| Formula | Space group | System | Functional | Remark | Result |
|---|---|---|---|---|---|
| tetragonal TaRu5Si4 | P4/mmm | +1.5% (110) biaxial strain, out-of-plane dimension fixed | DFT (r2SCAN) | doubtful | energy difference ΔE with respect to the unstrained lattice 10.72 meV/atom |
| MgZn4Se2Te3 | I-4m2 | +2.4% uniaxial strain along [001], other dimensions held | DFT (r2SCAN) | - | energy difference ΔE with respect to the unstrained lattice 3.364 meV/atom; stress along the uniaxial loading direction (positive for tension) 1.651 GPa |
| rhombohedral In7P2As3Sb2 | R3m | [1-100] axis strained uniaxially by -1.5% | hybrid DFT (HSE06) | - | energy difference ΔE with respect to the unstrained lattice 1.793 meV/atom; stress along the uniaxial loading direction (positive for tension) -1.255 GPa |
| tetragonal ZnGa2SiAs4 | I-42m | (100) plane strained biaxially by +2% | PET-OMAD-S (machine-learned potential) | - | energy difference ΔE with respect to the unstrained lattice 5.687 meV/atom; mean in-plane stress (negative in compression) 2.024 GPa |
| rhombohedral ordered Mg0.8Zn0.2O | R-3m | (0001) plane strained biaxially by -0.8% | rigid-ion Morse (force field) | - | energy difference ΔE with respect to the unstrained lattice 1.364 meV/atom; mean in-plane stress (negative in compression) -2.934 GPa |
| monoclinic ordered In2Se2.5S0.5 | Cm | under uniaxial strain of +2.4% in the [010] direction, other dimensions fixed | PET-OMat-S+D3(BJ) (machine-learned potential) | - | energy difference ΔE with respect to the unstrained lattice 4.023 meV/atom; stress along the uniaxial loading direction (positive for tension) 2.122 GPa |
| CaYIr2Ga | Imm2 | +1.5% shear strain between [001] and [100] | PET-MAD-S 1.6 (machine-learned potential) | - | energy difference ΔE with respect to the unstrained lattice 0.549 meV/atom; shear component of the stress tensor 0.587 GPa |
| β-cristobalite-type germanium(IV) oxide | I-42d | (001) plane strained biaxially by +3% | WC | - | energy difference ΔE with respect to the unstrained lattice 2.366 meV/atom; mean in-plane stress (negative in compression) 1.049 GPa |
| ZrS3 | P21/m | +1.5% uniaxial strain along [010] | r2SCAN+D3(BJ) | - | energy difference ΔE with respect to the unstrained lattice 2.113 meV/atom; stress along the uniaxial loading direction (positive for tension) 2.144 GPa |
| monoclinic Sc2InAl2N5 | C2/m | (001) plane strained biaxially by +1% | DFT (r2SCAN) | - | energy difference ΔE with respect to the unstrained lattice 2.728 meV/atom; mean in-plane stress (negative in compression) 4.070 GPa |
| MgTlBiCl6 | P312 | +2.4% biaxial strain in the (11-20) plane | DFT (PBEsol) | - | energy difference ΔE with respect to the unstrained lattice 2.249 meV/atom; mean in-plane stress (negative in compression) 0.499 GPa |
| trigonal GaAlNP | P3m1 | [11-20] axis strained uniaxially by -0.75% | SOGGA11 | - | energy difference ΔE with respect to the unstrained lattice 0.418 meV/atom; stress along the uniaxial loading direction (positive for tension) -1.149 GPa |
| Ga5AlN6 | Cmmm | -2% biaxial strain in the (001) plane | GFN1-xTB (tight binding) | - | energy difference ΔE with respect to the unstrained lattice 6.900 meV/atom; mean in-plane stress (negative in compression) -5.266 GPa |
| tetragonal potassium metaniobate (KNbO3) | P4mm | under uniaxial strain of +2% in the [001] direction, other dimensions fixed | DFT (PBEsol) | - | energy difference ΔE with respect to the unstrained lattice 2.102 meV/atom; stress along the uniaxial loading direction (positive for tension) 2.404 GPa |
| monoclinic Ca2InSbO6 | C2/m | (100) plane strained biaxially by +0.8% | MACE-MPA-0 (machine-learned potential) | - | energy difference ΔE with respect to the unstrained lattice 1.393 meV/atom; mean in-plane stress (negative in compression) 2.105 GPa |
| monoclinic Cs4Cu4Te3Se | Cm | under uniaxial strain of -4.5% in the [100] direction, other dimensions fixed | PET-OMAD-S (machine-learned potential) | - | energy difference ΔE with respect to the unstrained lattice 5.682 meV/atom; stress along the uniaxial loading direction (positive for tension) -1.064 GPa |
| Ruddlesden-Popper distrontium titanate | I4/mmm | applied [110]–[001] shear of +3.6% | DFT (r2SCAN) | - | energy difference ΔE with respect to the unstrained lattice 4.011 meV/atom; shear component of the stress tensor 2.628 GPa |
| tetragonal K2SrSnS4 | I-42m | (001) plane strained biaxially by -3% | WC | - | energy difference ΔE with respect to the unstrained lattice 8.705 meV/atom; mean in-plane stress (negative in compression) -1.794 GPa |
| tetragonal Ba2Zn2AsSbF2 | P4mm | under uniaxial strain of -1.5% in the [100] direction, other dimensions fixed | DFT (PBEsol) | - | energy difference ΔE with respect to the unstrained lattice 1.311 meV/atom; stress along the uniaxial loading direction (positive for tension) -1.443 GPa |
| rhombohedral tungsten(IV) sulfide | - | [1-100] axis strained uniaxially by -2.4% | rVV10 | - | energy difference ΔE with respect to the unstrained lattice 7.368 meV/atom; stress along the uniaxial loading direction (positive for tension) -5.363 GPa |
| orthorhombic B2NP | Pmc21 | (100) plane strained biaxially by -3.6% | GFN1-xTB (tight binding) | - | energy difference ΔE with respect to the unstrained lattice 47.66 meV/atom; mean in-plane stress (negative in compression) -25.39 GPa |
| monoclinic Be2Zn2TeSe3 | Pm | (100) plane strained biaxially by -1% | r2SCAN+SOC | - | energy difference ΔE with respect to the unstrained lattice 1.996 meV/atom; mean in-plane stress (negative in compression) -1.530 GPa |
| cubic MgTiIrGa | F-43m | under uniaxial strain of +2% in the [111] direction, other dimensions fixed | DFT (PBEsol) | - | energy difference ΔE with respect to the unstrained lattice 4.892 meV/atom; stress along the uniaxial loading direction (positive for tension) 5.605 GPa |
| TiPt6Pd | P4/mmm | +2% biaxial strain in the (001) plane, other dimensions held | MACE-MPA-0 (machine-learned potential) | - | energy difference ΔE with respect to the unstrained lattice 17.66 meV/atom; mean in-plane stress (negative in compression) 8.663 GPa |